MACE-MPA-0 (machine-learned potential) predicts that Fe substituting for Cr (site 2 of 2) in RbCrCl3 (C2/c) (1 in 8) (remark: not the ground state) has a substitution energy of 0.7 eV.
LDA gives the (0 0 1) face of barium copper arsenide (BaCuAs) (P2₁3) (9.9 Å thick film) an electron affinity of 2.5 eV.
r2SCAN gives a neutral As-on-P antisite defect (As_P) (site 2 of 2) in Ga₆NP₂As₃ (C2) (pure-element reservoirs, 36-atom supercell) (remark: doubtful: it includes the strain energy of another functional's geometry) a defect formation energy of 0.3 eV.
HSE06 predicts that the (110) surface of Mo3Cr (P4/mmm) (6.5 Å film) has a calculated band gap of 0.0 eV.
HSE06 predicts that a neutral Sr vacancy in SrCu4As2 (P42/mnm) (28-atom cell, from the pure elements) (remark: doubtful: it includes the strain energy of another functional's geometry) has a defect formation energy of 3.6 eV.
PBEsol predicts that Sn3P2Se6 (P-3) has a volume of 26 Å³ per atom.
r2SCAN predicts that the (1 1 0) face of intermetallic Ti₄Ga₅Sn (P4/m) (9.0 Å thick film) has a density of states within about 0.2 eV of the Fermi level of 0.751 states/eV per atom.
MACE-MPA-0 (machine-learned potential) predicts that Ni6Ge2Si (P-62m) has a shear modulus (Hill average) of 64.39 GPa, a Young's modulus (Hill average) of 172.6 GPa, an elastic constant C11 of 286.6 GPa, an elastic constant C12 of 146.4 GPa, an elastic constant C13 of 155.4 GPa and an elastic constant C33 of 183.6 GPa.
PET-OMat-S (machine-learned potential) gives intermetallic Zr₂CdAu (P2₁/m) a bulk modulus of 97 GPa.
r2SCAN gives a neutral vacant S site (Va_S) (next to 1 Mo and 2 V) in a sheet of molybdenum vanadium sulfide (MoVS₄) (supercell size: 36 atoms) a work function of 5.9 eV.
r2SCAN gives a neutral vacant Sb site (Va_Sb) (site 4 of 6) in indium aluminum antimonide (InAl₅Sb₆) (P3m1) (supercell size: 48 atoms) a mean outward shift of the defect site's first shell of neighbours of -0.250 Å and a largest shift of a host atom of 0.833 Å.
PBEsol+U gives a neutral Ir-on-Zn antisite defect (Ir_Zn) in intermetallic Y₂Ir₃Zn (R3̄m) (supercell size: 24 atoms) a density of states within about 0.4 eV of the Fermi level of 0.685 states/eV per atom.
PBEsol gives zircon gadolinium vanadate a calculated widest gap near the Fermi level of 2.921 eV and a calculated gap between filled and empty levels of 2.921 eV.
r2SCAN gives a Ga atom occupying a Sn lattice site (Ga_Sn) in orthorhombic Pd₂Sn (on 1 of 8 sublattice sites) a lattice constant a of 5.715 Å, a lattice constant b of 4.277 Å, a lattice constant c of 8.123 Å, a mean distance from the doped site to its 10 nearest neighbours of 2.727 Å and a change in volume per atom of -1.537 %.
PBEsol predicts that the (0 1 0) face of barium hafnium selenide (BaHfSe₃) (Cmcm) (10.7 Å thick film) has an electron affinity of 4.2 eV.
SevenNet-l3i5 (machine-learned potential) predicts that the (1 0 0) face of intermetallic Hf₂Zn₂Ga (P4/mbm) (12.8 Å thick film) has a surface energy of 1.3 J/m².
r2SCAN+rVV10 gives a neutral vacant Fe site (Va_Fe) in lithium iron lead oxide (LiFePb₂O₆) (R3) (pure-element reservoirs, 40-atom supercell) (remark: doubtful: it includes the strain energy of another functional's geometry) a defect formation energy of 4.9 eV.
PBEsol+D3(BJ) predicts that a sheet of BSe (R3m) (1 layer) (remark: doubtful) has a mean electron mass of 0.42 electron masses.
PBEsol gives the (1 0 1) face of intermetallic SrLa₃Zn₂ (P4/mmm) (14.5 Å thick film) a work function of 3.1 eV.
PBEsol predicts that the (1 1 0) face of intermetallic Pd₇Al₃ (C2/m) (3.9 Å thick film) has a work function of 4.8 eV.
r2SCAN gives the (100) surface of Zr2FeSi2 (P4/mbm) (12.3 Å film) a surface energy of 2.2 J/m².
PBEsol gives rubidium barium gold bromide (Rb₁₃Ba₂Au₅Br₁₀) (P1) (two dopants in close proximity) (remark: doubtful: the reference from which the result counts may be unsound) an interaction energy of the pair (negative for attraction) of 0.523 eV.
PBEsol predicts that a Ge atom occupying an As lattice site (Ge_As) (6-fold site) in CuAs₃O₈ (C2/m) (on 1 of 12 sublattice sites) has a net spin moment of the cell of 1.074 μB and a largest spin moment on one atom of 0.230 μB.
r2SCAN+D3(BJ) gives potassium copper oxide (K₃Cu₂O₄) (Cmcm) a largest spin moment on one atom of 0.586 μB.